Compound, Space group, Method, Atomic volume [Å3/atom]
Sc3In3GaN7, R3m, DFT (PBEsol), 12